Within ωB97M-V//r2SCAN+rVV10, AlMe3 adsorbed on bare β-Si3N4(0001) (coverage 0.67 per nm², intact) (remark: not checked against measurements; the surface is metastable, as it has a lower form; at best metastable, as a reacted form is lower in r2SCAN+rVV10) is found to have an adsorption energy referenced to ½ (AlMe3)2 of -2.37 eV.
an isolated H₂ molecule on defect-free, free-standing hexagonal bilayer SiO₂ was studied in HSE06-D3(BJ) on r2SCAN+rVV10 geometries (remark: r2SCAN+rVV10 missed its lab check on the few such cases measured), where its physisorption energy (negative if bound) equals -0.062 eV and its energy at the in-pore minimum relative to the free gas equals -0.093 eV.
Within RPBE on rescaled rev-vdW-DF2 geometries, atomic N on the Si-terminated MnP-type RhSi(011) surface (axes b < a < c, 1.3 N atoms/nm², most stable site) (remark: the same calculation in rev-vdW-DF2 missed its lab check on pure metals) is found to have an E_ad of N with μ_N = E(NH₃) − (3/2) E(H₂) (gas-phase molecules, negative if exothermic) of 1.86 eV.
Within ωB97M-V//r2SCAN+rVV10, Si(100)-(2×1) with one Br on each dimer atom, with adsorbed AlMe3 (coverage 0.85 per nm², intact) (remark: not checked against measurements; at best metastable, as a reacted form is lower in r2SCAN+rVV10) is found to have an adsorption energy referenced to ½ (AlMe3)2 of 0.01 eV.
AlMe2Cl adsorbed on amorphous Al2O3 with 7.2 OH per nm² (coverage 0.90 per nm², intact) was studied in RPBE-D3//r2SCAN+rVV10 (remark: not checked against measurements; one small patch, and a learned potential made the glass; the surface is metastable, as it has a lower form; a bond of the surface opens), where its adsorption energy relative to half a free dimethylaluminum chloride molecule, [AlMe2Cl]2 equals -1.30 eV.
AlMe2Cl adsorbed on GaN(0001), with OH on three in four of the top Ga atoms and H2O on the rest (coverage 0.95 per nm², intact) was studied in ωB97M-V//r2SCAN+rVV10 (remark: not checked against measurements; the slab has an unscreened polarization field; the surface is metastable, as it has a lower form), where its adsorption energy relative to half a free dimethylaluminum chloride molecule, [AlMe2Cl]2 equals -0.98 eV.
Me3Al on the unpassivated TiN(100) surface (coverage 0.86 per nm², intact) was studied in r2SCAN+rVV10 (remark: this method missed its lab check), where its adsorption energy referenced to ½ (AlMe3)2 equals -1.59 eV.
Within ωB97M-V//r2SCAN+rVV10, AlMe2Cl adsorbed on diamond(100)-(2×1), with one H on each dimer atom (coverage 0.99 per nm², intact) (remark: not checked against measurements) is found to have an adsorption energy relative to half a free dimethylaluminum chloride molecule, [AlMe2Cl]2 of 0.15 eV.
one HF molecule on free-standing monolayer h-BN with a divacancy was studied in rev-vdW-DF2 on r2SCAN+rVV10 geometries (remark: r2SCAN+rVV10 missed its lab check on the few such cases measured; the molecule can also react with the sheet), where its physisorption energy (negative if bound) equals -0.320 eV.
Within HSE06-D3//r2SCAN+rVV10, AlMe2Cl adsorbate on Ge(100)-(2×1) with every dimer atom carrying one Cl (coverage 0.78 per nm², intact) (remark: not checked against measurements; at best metastable, as a reacted form is lower in r2SCAN+rVV10) is found to have an adsorption energy relative to half a free dimethylaluminum chloride molecule, [AlMe2Cl]2 of 0.02 eV.
Within RPBE-D3(0) on r2SCAN+rVV10 geometries, one Kr atom on free-standing graphene with a six-atom hole (one ring) whose 6 rim atoms are replaced by O (remark: r2SCAN+rVV10 missed its lab check on the few such cases measured) is found to have a physisorption energy (negative if bound) of -0.118 eV.
Within RPBE on rescaled rev-vdW-DF2 geometries, atomic F on the Pd(100) surface (1.6 F atoms/nm², most stable site) (remark: the same calculation in rev-vdW-DF2 missed its lab check on pure metals) is found to have an adsorption energy (F taken from gaseous HF minus ½ H2, negative if exothermic) of 0.47 eV.
Within rev-vdW-DF2, AlCl₃ adsorbed on a bare CoSi₂(111) slab with a Si-Co-Si surface trilayer (coverage 0.91 per nm², intact) (remark: not checked against measurements) is found to have an adsorption energy relative to ½ Al₂Cl₆ of -0.90 eV.
AlMe2Cl adsorbed on chlorinated monoclinic HfO2(-111), with 2.3 terminal Cl and 6.9 bridging Cl per nm² (coverage 0.76 per nm², intact) was studied in RPBE-D3//r2SCAN+rVV10 (remark: not checked against measurements), where its adsorption energy relative to half a free dimethylaluminum chloride molecule, [AlMe2Cl]2 equals -0.08 eV.
Within r2SCAN+rVV10 on rescaled rev-vdW-DF2 geometries, atomic Si on the Cu(111) surface (2.0 Si atoms/nm², most stable site) (remark: the same calculation in rev-vdW-DF2 missed its lab check on pure metals) is found to have an adsorption energy (Si taken from solid Si, negative if exothermic) of 0.62 eV.
Within RPBE on rescaled rev-vdW-DF2 geometries, atomic Cl on the stepped Mo(321) surface (1.8 Cl atoms/nm², most stable site) (remark: the same calculation in rev-vdW-DF2 missed its lab check on pure metals) is found to have an adsorption energy (Cl taken from gaseous HCl minus ½ H2, negative if exothermic) of -2.03 eV.
Within HSE06-D3//r2SCAN+rVV10, AlMe2Cl adsorbed on bare monoclinic ZrO2(001) (coverage 0.93 per nm², intact) (remark: not checked against measurements; the surface is metastable, as it has a lower form; at best metastable, as a reacted form is lower in r2SCAN+rVV10; a bond of the surface opens) is found to have an adsorption energy relative to half a free dimethylaluminum chloride molecule, [AlMe2Cl]2 of -2.81 eV.
AlCl₃ on the AlN(0001) surface with 3/4 ML OH and 1/4 ML H₂O on the top Al atoms (coverage 1.00 per nm², intact) was studied in HSE06-D3//r2SCAN+rVV10 (remark: not checked against measurements; the slab has an unscreened polarization field; the surface is metastable, as it has a lower form; a bond of the surface opens), where its adsorption energy relative to ½ Al₂Cl₆ equals -2.33 eV.
The reaction GaCl(g) → GaCl* (adsorption of a growth species) on clean (110) surface of InP (1.47 nm² cell) was studied in HSE06-D3(BJ)//r2SCAN+rVV10 (remark: not checked against measurements), where its adsorption energy (negative if bound) equals -1.59 eV.
Within RPBE-D3//r2SCAN+rVV10, AlCl3 adsorbed on bare bixbyite In2O3(111) (coverage 0.56 per nm², intact) (remark: not checked against measurements) is found to have an adsorption energy relative to ½ Al₂Cl₆ of -2.17 eV.
Within BEEF-vdW on rescaled rev-vdW-DF2 geometries, atomic C on the Ir(111) surface (1.7 C atoms/nm², most stable site) (remark: the same calculation in rev-vdW-DF2 missed its lab check on pure metals) is found to have a C adsorption energy relative to gas-phase CH₄ − 2 H₂ (negative = exothermic) of 1.56 eV.
Within RPBE-D3//r2SCAN+rVV10, AlMe3 adsorbed on GaAs(100)-(2×2), ending in As dimers with one H each (coverage 0.78 per nm², intact) (remark: not checked against measurements) is found to have an adsorption energy referenced to ½ (AlMe3)2 of -0.42 eV.
Within HSE06-D3//r2SCAN+rVV10, AlCl3 adsorbed on fluorinated hexagonal La2O3(0001), with 15.0 F per nm² (coverage 0.83 per nm², intact) (remark: not checked against measurements; one of several forms of this termination; the surface is metastable, as it has a lower form; a bond of the surface opens) is found to have an adsorption energy relative to ½ Al₂Cl₆ of -1.95 eV.
Within RPBE-D3//r2SCAN+rVV10, AlMe2Cl adsorbed on bare 4H-SiC(11-20) (coverage 0.93 per nm², intact) (remark: the same calculation in r2SCAN+rVV10 missed its lab check) is found to have an adsorption energy relative to half a free dimethylaluminum chloride molecule, [AlMe2Cl]2 of -2.45 eV.